Calculated properties

SiGe in R3m, Al substituting for Si (next to 1 Ge and 3 Si), under +0.5% of biaxial strain in the (0001) plane ({111} on the underlying cubic axes), 1 in 16 / r2SCAN (remark: doubtful) / substitution energy E_sub 0.55 eV
triclinic Mn4Al11 in P-1, no. 2, Mo_Mn (site 1 of 2), 1 of 8 replaced / MACE-MPA-0 (machine-learned potential) / substitution energy E_sub 0.11 eV